{"formula": "LaBrClF", "sg": "R3m", "xc": "r2SCAN + spin-orbit coupling", "valence-band spin-orbit splitting ΔSO [eV]": 0.46, "SOC-induced valence-band spin splitting [meV]": 15, "VB spin-splitting coefficient α [eV Å]": 0.17}
{"formula": "orthorhombic Ni4Y3Si4", "sg": "Immm", "xc": "DFT (r2SCAN)", "reflectivity for light of wavelength 450 nm [%]": 34, "reflectivity for light of wavelength 550 nm [%]": 48, "reflectivity for light of wavelength 633 nm [%]": 52, "reflectivity for light of wavelength 650 nm [%]": 52}
{"formula": "Li2MnF6", "sg": "P-3m1", "xc": "r2SCAN+U", "valence-band effective DOS at 300 K [per cm³]": 2.3e+20, "separation of the two highest valence bands in the VBM spin channel [eV]": 0.00, "energy spacing ΔE between the α- and β-spin valence-band tops [eV]": 0.50}
{"formula": "PtAg2Au9", "sg": "P4/mmm", "xc": "DFT (r2SCAN)", "G-modulus [GPa]": 26.6, "Young's modulus (Y) [GPa]": 75.3, "transverse contraction ratio": 0.42, "density [g/cm^3]": 17.5, "B [GPa]": 151, "universal anisotropy index A^U": 0.97}
{"formula": "BaAg2AlF8", "sg": "P-1", "xc": "DFT (r2SCAN)", "C44 [GPa]": 23.5, "C55 [GPa]": 28.2, "C66 [GPa]": 14.5, "C14 [GPa]": -4.7, "C15 [GPa]": 1.5, "C16 [GPa]": -3.0}
{"formula": "tetragonal SnCuRh2", "sg": "P4/mmm", "xc": "DFT (r2SCAN)", "abs. cross section per particle volume (small sphere in water, 400–700 nm) [μm²/μm³]": 15, "abs. cross section per particle volume (small sphere in water, 700–1350 nm) [μm²/μm³]": 5.0}
{"formula": "orthorhombic AlPd2Ce", "sg": "Pnma", "xc": "DFT (r2SCAN)", "3p orbital population per Al atom (occupied states)": 2.1, "occupied Al 3p band centre relative to EF [eV]": -2.68}
{"formula": "monoclinic ReK2O4", "sg": "C2/m", "xc": "DFT (r2SCAN)", "separation of the two highest valence bands in the VBM spin channel [eV]": 0.00}